Computed values

## NiFe (11-20) (space group P-6m2, no. 187), 7.4 Å film
PBEsol results
E_surf: 2.62 J/m^2

## CuPt-ordered Ga2PAs (11-20), 6.0 Å film
PBE+D3 results
remark: doubtful: it includes the strain energy of another functional's geometry
E_surf: 0.87 J/m^2

## HfZrO4 (space group P21), (100) surface, 5.0 Å film
SevenNet-0+D3(BJ) (machine-learned potential) results
E_surf: 1.63 J/m^2

## Ga2AlSb3 (space group Imm2), (100) surface, 4.4 Å film
PBE results
E_surf: 0.39 J/m^2

## CdHgTe2 (11-20) (space group R3m, no. 160), 7.1 Å film
PET-MAD-S 1.6 (machine-learned potential) results
E_surf: 0.26 J/m^2

## HfW2TiO8 (space group Cmmm), (010) surface, 3.4 Å film
r2SCAN results
remark: doubtful: it includes the strain energy of another functional's geometry
E_surf: 1.48 J/m^2

## TaNb2C3 (10-10) (space group P-3m1, no. 164), 5.5 Å film
PET-MAD-S 1.6 (machine-learned potential) results
E_surf: 3.47 J/m^2

## silver subfluoride (Ag2F) (space group P-3m1, no. 164), (10-10) face, 7.6 Å film
MACE-MPA-0 (machine-learned potential) results
E_surf: 0.57 J/m^2

## Ga3AsSb2 (100) (space group I-4m2, no. 119), 8.4 Å film
PBE+D3(BJ) results
remark: doubtful: it includes the strain energy of another functional's geometry
E_surf: 0.70 J/m^2

## body-centered cubic molybdenum (001), 9.5 Å film
PBE results
E_surf: 3.17 J/m^2
expt.: Mo (bcc, Im-3m): mean surface energy 2.2 J/m²

## rutile stannic oxide (001), 4.8 Å film
revTPSS results
remark: doubtful: it includes the strain energy of another functional's geometry
E_surf: 2.18 J/m^2

## TiNiGeSi (100) (space group Pmn21, no. 31), 5.8 Å film
SevenNet-0 (machine-learned potential) results
E_surf: 1.07 J/m^2